Compound, Space group, Case, expt., Functional, Remark, Result
Co3WN5, P3m1, -, -, DFT-r2SCAN, -, largest atomic moment 2.24 μB; magnetisation 0.00 T; size of the spin polarisation at Fermi level 0.00 %; lead of parallel spins over the best other order -31 meV per magnetic atom
Mg2BPN4, I-4, -, -, DFT-r2SCAN, -, density 3.33 g/cm³; energy above competing phases 147 meV/atom; cohesive energy 5.06 eV/atom
Sr2MnN3, "Cmcm, no. 63", -, -, DFT-r2SCAN, -, formation energy -0.83 eV/atom
Nb5Si3H, I4/mcm, -, -, DFT-r2SCAN, -, volume 14.5 Å³/atom
Y2Mn2Te5, "Cm, no. 8", -, -, r2SCAN+rVV10, -, volume 32.8 Å³/atom
MnFe6In3GaTiO18, "Pnn2, no. 34", -, -, "r2SCAN+U, by a search for non-collinear orders", -, net moment with spins free to turn 3.31 μB per formula unit
CoRhAs, "Pnma, no. 62", -, -, DFT-PBEsol, -, bulk modulus 196 GPa
In2SiS5, "P2_1/c, no. 14", -, -, r2SCAN+rVV10, -, density 3.63 g/cm³; energy above competing phases 66 meV/atom; cohesive energy 3.89 eV/atom
AlVBO4, P4122, -, -, r2SCAN+U, -, formation energy -2.58 eV/atom
Mg3NTe2, "R-3m, no. 166", -, -, r2SCAN+rVV10, -, volume 24.1 Å³/atom
MoCo, "Cmme, no. 67", -, -, DFT-r2SCAN, -, density 9.48 g/cm³; energy above competing phases 172 meV/atom; cohesive energy 5.01 eV/atom; states at Fermi level 0.96 per eV per atom
MgAuInS2, C2/m, -, -, r2SCAN+rVV10, -, theoretical band gap 0.00 eV
Fe2Be17, R-3m, compare: mixture, -, DFT (LDA), -, volume in LDA 7.70 Å³ per atom; formation energy in LDA -0.110 eV per atom; largest moment on an atom in LDA 0.00 μB
YSc5Fe10Be2, "Imm2, no. 44", "double counting: fixed, bands: pbesol, kelvin: 600", -, PBEsol+DMFT at 600 K with a fixed double counting, -, "magnetic ions' share of the states at the poorer edge of the gap by DMFT, taken as 0 if there is no gap or a wide band sets it 0.00 %"
La2CoN3, "Immm, no. 71", -, -, DFT-r2SCAN, -, magnetic moment 0.35 μB/atom
Sn5Ge4, I-4m2, -, -, DFT-r2SCAN, -, density 5.53 g/cm³; energy above competing phases 36 meV/atom; cohesive energy 3.50 eV/atom; states at Fermi level 0.01 per eV per atom
lead phosphate, "C2/c, no. 15", -, "density = 7.43 g/cm³ (low-temperature monoclinic, single crystal, X-ray density)", r2SCANh, -, theoretical least direct gap 4.56 eV; density 6.80 g/cm³; energy above competing phases -19 meV/atom
CuZr2MoN4, "P1, no. 1", -, -, DFT-r2SCAN, -, volume 12.2 Å³/atom
Ho2Cu2O5, "Pna2_1, no. 33", -, -, DFT-r2SCAN, 4f moments left out, magnetic moment 0.00 μB/atom
Ga2ReN3, "P3, no. 143", -, -, DFT-r2SCAN, -, density 9.07 g/cm³; energy above competing phases 106 meV/atom; cohesive energy 4.95 eV/atom; states at Fermi level 0.15 per eV per atom
CrPt5Ge6, "P2_1/m, no. 11", -, -, DFT-r2SCAN, -, magnetic moment 0.00 μB/atom
Li3BaCuTe3, "Pmm2, no. 25", -, -, r2SCAN+rVV10, -, shear modulus 20 GPa; Young's modulus 50 GPa
LiZn2ScS4, "Pmn2_1, no. 31", -, -, the RPA on formation and cohesion (on r2SCAN's orbitals), -, cohesive energy by the RPA 3.70 eV per atom; formation energy by the RPA -1.39 eV per atom
MnPd4Ag(113) surface, "P4/mmm, no. 123", -, -, DFT-PBEsol, -, surface energy 1.55 J/m2